Simulation summary

| crystal | symmetry | system | theory | result |
|---|---|---|---|---|
| SnPbGe2 | Pmm2 | - | MACE-MPA-0 (machine-learned potential) | enthalpy of formation 0.2 eV atom⁻¹ |
| B2 NiAl | Pm-3m | on the lattice of NiMn | RPBE | magnetic moment 0.0 μ_B/atom |